Simulation summary

| crystal | case | functional | remark | result |
|---|---|---|---|---|
| bare TiN(100) versus amorphous SiO$_2$ with 4.1 OH per nm² | initial uptake of (2,4-dimethylpentadienyl)(ethylcyclopentadienyl)ruthenium after the inhibitor acetic acid (100 Pa; a full layer wherever it stays), 10 Pa precursor partial pressure | transition-state theory on optB88-vdW//r²SCAN+rVV10 (no better than guessing on published processes) | r2SCAN+rVV10 missed its lab check on sticking probabilities; first steps on ideal surfaces, not a film's selectivity; one patch of a glass that a learned potential made; the slab has a lower form; this approach missed its lab check on selectivity; uptake on SiO2 is rough; uptake on TiN(100) may be too low | base-10 logarithm of the TiN(100)-to-SiO$_2$ uptake rate ratio at 150 °C -50.7 |
| bare Ru(0001) | tricarbonyl(1,3-cyclohexadiene)ruthenium adsorbed on a full inhibitor layer of trimethoxy(propyl)silane (bound by Si(nPr)(OMe)3 → SiC6H15O3* + ½ H2; 1.9 per nm²), 1.57 nm² cell, gas at 10 Pa | transition-state theory on optB88-vdW//r²SCAN+rVV10 | not checked against measurements; it binds more strongly between the inhibitors; with estimated vibrations | log10 of the equilibrium fractional coverage of the molecular (non-dissociated) precursor state at 250 °C, ignoring its reactions -7.0 |
| BaTiO$_3$ (perovskite, 8 f.u.) with Ta-for-Ti substitution (×2) and Ba vacancy (×1) | zero-stress geometry with Cm symmetry, lowest-energy atomic arrangement found, axes chosen so that a$_{pc}$ ≤ b$_{pc}$ ≤ c$_{pc}$ | DFT (LDA) | not checked against measurements; includes local shifts around the defects | mean polar displacement Δ_Ti along a 0.057 Å; mean polar displacement Δ_Ti along b 0.057 Å; polar displacement parallel to c averaged over titanium sites 0.105 Å |
| clean NiAl(110) slab | C atom (bonded to 3 H and C; one of 3 alike) of intact adsorbed AlEt3, at a coverage of 1.08/nm² | r²SCAN ΔSCF on r²SCAN+rVV10 geometries | its lab check passed, but had no case like this; the hole is probably overscreened in this small cell; a charge-transfer final state, so the main line may lie higher | carbon 1s electron binding energy below the Fermi level after calibration against a single experimental peak 284.39 eV |